Formula, Symmetry, System, Theory, Remark, γ_surf [J/m²], measured
TiVSi4 (titanium vanadium silicide), F222, "(1 1 0) face, 8.1 Å thick film", MACE-MPA-0 (machine-learned potential), -, 2.27, -
Ge1 S1 Se1 Sn1(11-20) slab, R3m, 8.0 Å thick film, DFT (LDA), doubtful: it includes the strain energy of another functional's geometry, 0.50, -
α-WP2(1 0 0) slab, -, 3.7 Å thick film, DFT-PBEsol, -, 1.75, -
Ta3N5, Cmcm, "(001) surface, 10.2 Å film", DFT-PBEsol, -, 1.88, -
In2NP, P3m1, "(11-20) surface, 7.6 Å film", DFT-PBEsol, -, 0.48, -
Au-Cu-Sn compound AuCu3Sn4, C2/m, "(0 1 0) face, 8.4 Å thick film", RPBE, doubtful: it includes the strain energy of another functional's geometry, 0.72, -
ZrO2 (zirconium oxide), P42/nmc, "(1 0 0) face, 7.1 Å thick film", DFT-PBE, doubtful: it includes the strain energy of another functional's geometry, 0.90, "ZrO2 (tetragonal, P42/nmc): mean surface energy 0.9 J/m² (powder, nanostructure, surface enthalpy, nanocrystalline, area from XRD crystallite size, oxide melt solution calorimetry)"
C1 Ge1 Si2(11-20) slab, R3m, 6.9 Å thick film, DFT-PBE, -, 0.53, -
SnSi2CGe2, Imm2, "(010) surface, 7.8 Å film", PBEsol+D3(BJ), doubtful: it includes the strain energy of another functional's geometry, 1.27, -
InGaS3, Cm, "(010) surface, 7.6 Å film", DFT-PBEsol, doubtful: it includes the strain energy of another functional's geometry, 0.22, -
Li3AuS2 (lithium gold sulfide), Ibam, "(0 1 0) face, 11.2 Å thick film", PET-OMAD-S (machine-learned potential), -, 0.59, -
In2AlAs3 (indium aluminum arsenide), I-4m2, "(1 0 0) face, 10.5 Å thick film", DFT-PBEsol, -, 0.64, -
ScInN2 (scandium indium nitride), R-3m, "(10-10) face, 3.8 Å thick film", r2SCAN+D3(BJ), -, 2.13, -
Al2 As2 Ga1 Sb1(0 1 0) slab, Cm, 8.4 Å thick film, DFT-PBE, -, 0.57, -
Ge2 Se2 Sn1 Te1(11-20) slab, P3m1, 6.2 Å thick film, MACE-MPA-0 (machine-learned potential), -, 0.32, -
L21 TiFe2Sn(1 1 0) slab, -, 6.3 Å thick film, DFT-PBE, doubtful: it includes the strain energy of another functional's geometry, 1.94, -